Computed values

## cubic LiCsSeO$_4$ (F$\bar{4}$3m)
DFT (LDA) results
conduction-band effective mass: 0.61 mₑ

## Ba8Sn3GeP8 (P1)
DFT-r2SCAN results
conduction-band effective mass: 0.58 mₑ